{"formula": "H-covered Si(111) (one H on each first-layer Si) after incorporating 3.5 HF units per nm² of surface", "case": "recoil ejection of SiF3 from the surface, 4.498 eV of recoil energy imparted along the outward normal to the entire SiF3 moiety, attached via 1 Si–Si bond with its Si lying 0.93 Å beneath the topmost atom, 1.15 nm² simulation cell, 0 K, single run", "xc": "r²SCAN molecular dynamics", "kinetic energy of the SiF3 along the normal (at 16.3 fs) [eV]": 3.76, "kinetic energy of the SiF3 along the normal (at 35.8 fs) [eV]": 2.61, "kinetic energy of the SiF3 along the normal (at 58.3 fs) [eV]": 1.56, "kinetic energy of the SiF3 along the normal (at 91.3 fs) [eV]": 0.62, "kinetic energy of the SiF3 along the normal (at 151.3 fs) [eV]": 0.16}